Calculated properties

crystal & system & theory & remark & internuclear distance of the ruthenium-hydrogen bond [Å] & d$_{min}$(Ru–Ru) [Å] & longest Ru–Ru bond [Å] & Ru–C bond length to the adsorbate [Å] \\
\hline
bare Ru(0001) & surface Ru atom (bonded to H and 9 Ru, and to C of the adsorbate; level with the adsorbate-free surface's top heavy atom; one of 2 alike) beside intact adsorbed Hf(MeCp)2Me(OMe), coverage 0.63 per nm² & r2SCAN+rVV10 & partly dissociated, with a bond stretched by over 18%; at best metastable, as a reacted form is lower & 2.01 & 2.59 & 2.75 & 2.61 \\